Calculated properties

r2SCAN+rVV10 predicts that ferroelectric orthorhombic (Pca2_1) Hf0.5Zr0.5O2(001) sandwiched between short-circuited Mo(001) electrodes (8 cation planes thick, ordered alloy, bcc Mo strained to fit the film, abrupt single-domain model, polarization counted from cubic fluorite, at the interface that the polarization points away from) (remark: not checked against measurements; the electrode is strained by up to 5.6%) has an areal density of contacts from the film's Zr to the electrode's Mo of 7.6 per nm², a shortest length of contacts from the film's Zr to the electrode's Mo of 3.04 Å and a mean length of contacts from the film's Zr to the electrode's Mo of 3.28 Å.